Simulation summary

adlayer of TiCp on Si/Ti-terminated C54-TiSi2(131) (axes a < b < c), lateral cell area: 1.11 nm² by r2SCAN+rVV10//rev-vdW-DF2 (remark: not checked against measurements; may be too high, as it was run without spin) => mean reaction energy per adsorbate for forming the adlayer from Ti(s), CH4(g) and H2(g), at 2.7 nm⁻² 3.88 eV, mean reaction energy per adsorbate for forming the adlayer from Ti(s), CH4(g) and H2(g), at 3.6 nm⁻² 4.19 eV, mean reaction energy per adsorbate for forming the adlayer from Ti(s), CH4(g) and H2(g), at 4.5 nm⁻² 4.67 eV
NH2/NH-terminated β-Si3N4(0001) (6.0 NH2 nm⁻², 6.0 NH nm⁻²), reaction N-SiH2Cl* + H → N-SiHCl* + H2 (hydrogen abstraction by a radical; following N-H* + SiH2Cl2 → N-SiH2Cl* + HCl; the grafted Si is bonded to one NH of the surface), lateral cell area of 1.50 nm² by ωB97M-V//r2SCAN+rVV10 (remark: not checked against measurements) => adsorption energy before reaction (negative if bound) 0.06 eV, energy of reaction between isolated reactants and isolated products -0.45 eV, reaction energy from separated reactants to adsorbed products, before desorption -0.51 eV, E_des (product) 0.06 eV
(Ca, Ti)-codoped w-GaN with Ca on 12.5% and Ti on 12.5% of cation sites, fully relaxed, single Ga36Ca6Ti6N48 SQS, single domain by DFT-r2SCAN (remark: not checked against measurements) => piezoelectric constant e33 1.07 C m⁻², piezoelectric constant e31 -0.34 C m⁻², piezoelectric constant e15 -0.24 C m⁻², thin-film piezoelectric stress constant e31,f (clamped) -0.76 C m⁻²
Ga-Zn-O in the amorphous phase (Ga:Zn at. ratio 2:1), O atom (bonded to 2 Ga at 1.76 to 1.80 Å), defect-free quenched configuration #1 by HSE06 on r2SCAN geometries (remark: such values missed their lab check; a learned potential made the glass) => oxygen-17 quadrupolar coupling C_Q 5.07 MHz